Simulation summary

* Ge–O bond cleavage in GeH(SiH3)2-OH (a cluster model of SiGe) by HCl in aqueous solution, 3 additional explicit water molecules, 1 M preassociated etchant, associative pathway: LC-ωPBE-D3(BJ)/SMD//B3LYP-D4 (remark: this method missed its lab check; no saddle was found, so a constrained structure stands in for it) Gibbs free energy change ΔG on going from the separated reactants to the second TS (Ge–O scission) at 25 °C -9.7 kJ/mol
* monoclinic zirconium dioxide, N_O–Ta_Zr, charge -1, spin 1/2, on the O site with 4 Zr at a mean 2.21 Å, about C1 symmetry, nucleus: Ta with 6 O at 2.06 to 2.26 Å and 1 N at 2.11 Å, part of the defect and with the most spin: DFT-HSE06 (remark: transition-metal guests' couplings missed their lab check; much of the isotropic part may be the PAW potential's error; the PAW potential made test molecules' isotropic parts too large; the orbital term is left out, and may be large; the isotropic part lacks core polarization; in a test radical the isotropic part was over 25% off the all-electron value) ¹⁸¹Ta principal hyperfine constant of smallest magnitude -242 MHz, intermediate-magnitude principal value of the ¹⁸¹Ta hyperfine coupling tensor -424 MHz, tantalum-181 principal hyperfine parameter of greatest magnitude -475 MHz
* amorphous Si3N4 with areal densities of 4.3 × 10¹⁴ NH2/cm² and 4.3 × 10¹⁴ NH/cm², O atom (in a molecule with no bond to the surface; bonded to H and C; donating an H bond to O) of intact adsorbed hexafluoroacetylacetone (enol), θ = 0.86 nm⁻²: r2SCAN on r2SCAN+rVV10 geometries (remark: one small patch, and a learned potential made the glass; the surface is metastable, as it has a lower form; at best metastable, as a reacted form is lower) Bader atomic charge q(O) in the electronic ground state -1.27 e
* α-quartz SiO2(0001) with 9.7 geminal silanols per nm², band of the O-H stretch of hydrogen-bonded OH bonded to Si (the lower in wavenumber of 2 such; 2 modes per cell) at the reacting site before the step O-H* + SiMe3(NMe2) → O-SiMe3* + HNMe2, cell area 1.4 nm²: r2SCAN+rVV10 (remark: such values missed their lab check in r2SCAN+rVV10) intensity-weighted average harmonic wavenumber 3420 1/cm, harmonic wavenumber ν̃ of the deuterated analogue (D instead of H) 2497 1/cm
* amorphous InZnO_x (In/Zn = 2/1), O atom (bonded to 4 In at 2.04 to 2.31 Å), pristine structure from quench run 5: LAK on r2SCAN geometries (remark: such values missed their lab check; a learned potential made the glass) NQCC C_Q for ¹⁷O -1.91 MHz
* amorphous InGaO_x (In/Ga = 1/5), O atom (bonded to 1 In and 2 Ga; 2.79 Å from the defect) at an O vacancy holding one H (charge +1; as H on metal; the missing O was bonded to 1 In and 2 Ga; nearest metals Ga at 1.6 Å, Ga at 2.0 Å, In at 2.5 Å, Ga at 3.3 Å and Ga at 3.6 Å): LAK on r2SCAN geometries (remark: such values missed their lab check; a learned potential made the glass) NQCC C_Q for ¹⁷O 3.93 MHz
* fluorinated monoclinic HfO2(-111) surface with 18.3 F atoms per nm², one impact of a neutral 25 eV Ar atom, normal incidence, trajectory passing 1.88 Å from a F atom 1.8 Å above the top and 1.18 Å from a F atom 1.2 Å above the top, slab at 0 K, depth measured down from the host's highest atom, negative above it: r2SCAN molecular dynamics (remark: the total energy wasn't well conserved; one trajectory, not a mean) projectile kinetic energy at 37.9 fs 5.40 eV, projectile kinetic energy at 71.5 fs 0.23 eV, projectile kinetic energy at 130.7 fs 1.15 eV, projectile kinetic energy at 157.1 fs 1.11 eV, projectile kinetic energy at 184.1 fs 1.06 eV, projectile kinetic energy at 237.9 fs 1.09 eV
* an O vacancy near the interface of HfO2 on GaAs(110), 0.8 Å into the amorphous HfO2 from interface 1, the upper (110) face of GaAs against HfO2, at a site bonded to 1 Ga + 2 Hf, Fermi level at the VBM of GaAs, against O2 molecules: DFT-HSE06 (remark: one site in one model; not checked against measurements) formation energy of the +1 charge state 5.31 eV, formation energy of the 0 charge state 5.03 eV
* reaction Ru(Me-amd)2(CO)2* → Ru(Me-amd)(CO)2* + Me-amd* on Ru(10-15) precovered with 5.9 CO per nm², 1.69 nm² cell, Me-amd: N,N'-dimethylacetamidinate: RPBE//rev-vdW-DF2 coverage-induced shift of the transition-state energy from its clean-surface value, both relative to the gas phase 2.56 eV
* gaseous NbF5(PMe3), name: pentafluoro(trimethylphosphine)niobium: ωB97M-V without VV10//ωB97X-D3(BJ) (remark: not checked against measurements) mean electronic polarisability at zero frequency 15.7 Å³
* cubic trimolybdenum silicide (space group Pm-3n), Co solute, element-rich limits at μi = μi(pure element) or where a vacancy formation energy reaches zero, other compounds neglected: DFT-r2SCAN (remark: this method missed its lab check; this route is in doubt) equilibrium Ea for Mo-vacancy-assisted diffusion from the ground-state site, Mo-rich 5.14 eV, activation energy for Mo-vacancy-mediated diffusion at equilibrium under Si-rich conditions, referenced to the most stable site 3.77 eV
* hexagonal rhenium (space group P6_3/mmc), La_Re center: PBEsol on r2SCAN geometries (remark: not checked against measurements; may not be converged with the cell's size) dissolution energy of La, referenced to bulk La 3.83 eV